Simulation summary

r²SCAN+rVV10 run on Li3Fe5S8 in No. 82 (remark: the magnetic order is undecided) finished: net magnetic moment μ = 0.19 μB/atom
GGA-PBE run on CeAuIn in No. 189 finished: net magnetic moment μ = 0.31 μB/atom
r²SCAN+rVV10 run on Lu2TeI2 in No. 164 finished: net magnetic moment μ = 0.00 μB/atom
r²SCAN run on MgAlTa2N5 in No. 8 finished: net magnetic moment μ = 0.00 μB/atom
r²SCAN+rVV10 run on Hf4B2Te3 in No. 160 finished: net magnetic moment μ = 0.00 μB/atom
r²SCAN+rVV10 run on BiCuPd2O6 in No. 65 finished: net magnetic moment μ = 0.05 μB/atom
r²SCAN+rVV10 run on MgH6C2O6S2 in No. 147 finished: net magnetic moment μ = 0.00 μB/atom
r²SCAN run on NiRuO3(OH) in No. 9 finished: net magnetic moment μ = 0.00 μB/atom